At the PBEsol+D3(BJ) level, orthorhombic GaAl5P6 in Pmm2 shows a calculated Eg of 1.4 eV.
In experiments on unstrained PtSi (B31, Pnma), the band gap is 0 eV (a metal, no gap). At the HSE06 hybrid DFT level, orthorhombic platinum silicide in Pnma ((100) in-plane biaxial strain of +1.5%) shows a calculated Eg of 0.0 eV.
At the r²SCAN+rVV10 level, trigonal Ta2CN in P3m1 ((0001) in-plane biaxial strain of -1%) shows a calculated Eg of 0.0 eV.
According to DFT (PBEsol), tetragonal ordered Sn0.5Ge0.5O2 in I-4m2 (pressure: 15 GPa) has a calculated Eg of 1.9 eV.
According to LAK, tetragonal CaSn2As in P4/mmm has a calculated Eg of 0.0 eV.
At the LC-ωPBE level, tetragonal ordered Cs0.5Rb0.5SrP in P4mm (constrained to the CsRbSr2As2 lattice) shows a calculated Eg of 6.0 eV.
According to HSE06 hybrid DFT, orthorhombic strontium metaborate (SrB2O4) in Cccm (constrained to the CaB2O4 lattice) has a calculated Eg of 7.6 eV.
According to MN12-SX, tetragonal SrZrPd2 in P4/mmm has a calculated Eg of 0.0 eV.
According to HSE06+D3(BJ), ZrTe2 in R-3m (+1% biaxial strain in the (0001) plane, other dimensions held) has a calculated Eg of 0.0 eV.
At the r2SCAN meta-GGA level, In4Se5S in Pm shows a calculated Eg of 1.1 eV.
According to HSE06 hybrid DFT, monoclinic CsRb2Au3Br6 in C2/m (constrained to the CsK2Au3Br6 lattice) has a calculated Eg of 4.5 eV.
According to HSE06 hybrid DFT, monoclinic Ir2CoNi in C2/m (+0.75% [100] uniaxial strain) has a calculated Eg of 0.0 eV.
At the HSE12 level, rhombohedral TiNb4 in R-3m shows a calculated Eg of 0.0 eV.
At the revPBE0 level, BeCd2S3 in I-4m2 shows a calculated Eg of 3.5 eV.
At the DD-r²SCANH level, trigonal NaCu3Se2 in P-3m1 shows a calculated Eg of 1.8 eV.
At the evGW@r²SCAN level, CaPtO3 in Cmcm shows a calculated Eg of 3.6 eV.